oxygen interstitial (O_i) in a-In-Ga-Zn-O with In:Ga:Zn = 2:3:1, peroxide site, bond lengths at q = 0: O–In 2.10 and 2.13 Å on one end, O–Ga 1.91 Å and O–In 2.33 Å on the other / hybrid DFT (HSE06) (remark: a learned potential made the glass; not checked against measurements, and a related check on crystals missed; one site in one model) / E(2-/0) - E_VBM 1.71 eV
O interstitial in an amorphous In-Zn mixed oxide (In:Zn = 2:1 by moles of metal), peroxide site, bond lengths at q = 0: O(1)–Zn 2.08 Å, O(1)–In 2.18 and 2.44 Å, O(2)–In 2.26 and 2.27 Å / hybrid DFT (HSE06) (remark: a learned potential made the glass; not checked against measurements, and a related check on crystals missed; one site in one model; includes a lasting rearrangement of the glass) / E(2-/0) - E_VBM 1.15 eV
rock-salt MgO, Ge-on-Mg substitution (Ge_Mg) / hybrid DFT (HSE06) (remark: the host's gap may be too narrow) / E(0/2+) - E_VBM 4.06 eV / E_CBM - E(0/2+) 2.48 eV
α-quartz SiO2 [P3221], Bi on Si's site, net spin 1 μB at charge 0 and 0 μB at charge -1 / DD-r²SCAN / E(1-/0) - E_VBM 4.86 eV / E_CBM - E(1-/0) 5.72 eV